Formula & Space group & Case & Method & Calculated smallest direct gap [eV] & measured \\
\hline
Pb3SeO4I2 & #38 & - & CAM-B3LYP & 5.224 & - \\
Sr2AlAsO6 & #225 & - & r²SCAN+D3(BJ)-ATM & 2.292 & - \\
HgZn7S4Se4 & #156 & - & TASK & 1.520 & - \\
LiGaSe2 & P-4m2 & on the lattice of LiGaS2 & DFT-r2SCAN & 2.382 & unstrained LiGaSe2 (Pna21): band gap 3.34 eV (single crystal, 298 K) \\